Computed values

MgY2O4 (I4/mmm) / rSCAN (remark: doubtful: it includes the strain energy of another functional's geometry) / formation energy per atom: -3.48 eV atom⁻¹
tetragonal S2Sc2SnTe2 (No. 119) / PET-MAD-S 1.6 (machine-learned potential) / lowest ω_opt(Γ) (< 0 if imaginary): -190.6 1/cm
orthorhombic Co3Rh3W2 (No. 38) / TPSS / net magnetization: 0.24 μB per atom
α-NaS (P-62m), +2.4% biaxial strain in the (0001) plane / PBE+D3(BJ) / direction-averaged hole mass m_h (harmonic mean): 1.108 m_e
trigonal Hg2SeTe (No. 156), +1% uniaxial strain along [11-20] / DFT-PBEsol (remark: without LO-TO splitting) / highest Γ-point phonon frequency: 160 1/cm
InS, nanosheet / DFT-PBE / theoretical minimum direct energy gap: 1.775 eV
monoclinic Hf2Si4TiZr (No. 6), -0.75% biaxial strain in the (100) plane / DFT-PBEsol / cell length a: 5.196 angstrom / lattice parameter b: 3.700 angstrom / lattice constant c: 6.725 angstrom / crystallographic density D_x: 7.815 g/cm^3 / mean nearest-neighbour (NN) spacing: 2.537 angstrom / minimum distance from Hf to its nearest neighbors: 2.634 angstrom
orthorhombic LiNa3S4Zn2 (No. 44), at 5 GPa / DFT (LDA) (remark: doubtful) / direction-averaged hole mass m_h (harmonic mean): 0.693 m_e
orthorhombic AgCuPdSn (No. 25), on the lattice of AgCuNiSn / DFT (r2SCAN) (remark: doubtful: it relaxed to a cell whose proportions differ from the given one's by over 8%) / DOS near E_F (about ±0.2 eV): 0.291 states/eV per atom
hexagonal GeSi (No. 194) / DFT (r2SCAN) (remark: doubtful: it includes the strain energy of another functional's geometry) / energy relative to the Cm phase: 460.2 meV/atom
hexagonal AsBrTa (No. 187) / PBE+D3(BJ) / DOS near E_F (about ±0.2 eV): 0.543 states/eV per atom
tetragonal AuTa (No. 123) / DFT (LDA) / theoretical bandgap energy: 0.00 eV